Calculated properties

We ran transition-state theory on rev-vdW-DF2//r2SCAN+rVV10 on the reaction [C4H10O3P]H* + MoF6 → [C4H10O3P]MoF5* + HF at a full inhibitor layer of butylphosphonic acid (bound by BuPO3H2 → PC4H10O3* + ½ H2; 5.4 per nm²) on W(110) (clean surface) (cell footprint 1.48 nm², gas pressure set to 10 Pa) (remark: not checked against measurements; an unconfirmed saddle; each molecule is taken to wait as the bound ion; its electronic state is in doubt; the adsorbed precursor is ionized, so this holds only at about one per cell; with estimated vibrations) and found that its Arrhenius activation energy of the reaction from the adsorbed state (400 °C) is 1.19 eV and its log10 of the rate constant of the reaction from the adsorbed state in s⁻¹ (400 °C) is 3.1.
When HfCl4 adsorbed on a full inhibitor layer of butanethiol (bound by BuSH + OH* → C4H9S* + H2O; 3.8 per nm²) on surface-hydroxylated (-111)-oriented monoclinic HfO2 carrying 2.3 terminally bound and 2.3 bridged OH per nm² (1.31 nm² surface unit cell) is calculated with ωB97M-V//r2SCAN+rVV10 (remark: not checked against measurements; it binds more strongly between the inhibitors), the molecular adsorption energy (negative if bound) is -1.25 eV.